DFT results

formula & symmetry & theory & result \\
\hline
K2BaNb2O7 & I4/mmm & r²SCAN shifted to the HSE06 gap & ordinary-ray index of refraction at a wavelength of 589 nm 2.10; index of refraction for c-polarized light (589 nm) 2.14 \\
Li4NiPd3O8 & C2/m & r²SCAN+U shifted to the HSE06 gap & refractive index n for 589 nm light polarised at 16° to the c axis 2.69; refractive index for 589 nm light polarised parallel to the b-axis 2.89; n (λ = 589 nm, E at 45° to a) 3.72 \\
Bi2MgMnS4Cl2 & C2/m & r²SCAN shifted to the HSE06 gap & refractive index n for 589 nm light polarised at 22° to the c axis 2.57; n (λ = 589 nm, E at 22° to a) 2.94; refractive index for 589 nm light polarised parallel to the b-axis 2.98 \\
Rb3PmSm2S6 & C2/m & r²SCAN+rVV10 shifted to the HSE06 gap & refractive index n for 589 nm light polarised normal to (001) 2.18; refractive index at 589 nm for light polarized along a 2.31; refractive index for 589 nm light polarised parallel to the b-axis 2.31 \\
K2BaPaTe4 & P2/m & r²SCAN+rVV10 shifted to the HSE06 gap & refractive index n for 589 nm light polarised at 36° to the c axis 2.29; refractive index for 589 nm light polarised parallel to the b-axis 2.47; n (λ = 589 nm, E at 17° to a) 2.48 \\
MnV5Cl12 & C2/m & r²SCAN+U+rVV10 shifted to the HSE06 gap & refractive index n for 589 nm light polarised normal to (001) 1.85; n (λ = 589 nm, E at 30° to a) 1.93; index of refraction at 30° to the b-axis for a wavelength of 589 nm 1.94 \\
C24H12I4N2 & P-1 & r²SCAN+rVV10 shifted to the HSE06 gap & n (λ = 589 nm, E at 29° to a) 1.73; index of refraction at 38° to the b-axis for a wavelength of 589 nm 2.35; refractive index n for 589 nm light polarised at 38° to the c axis 2.98 \\
CaH4P2O8 & P-1 & r²SCAN shifted to the HSE06 gap & index of refraction at 35° to the b-axis for a wavelength of 589 nm 1.54; n (λ = 589 nm, E at 40° to a) 1.56; n (λ = 589 nm, E at 54° to a) 1.58 \\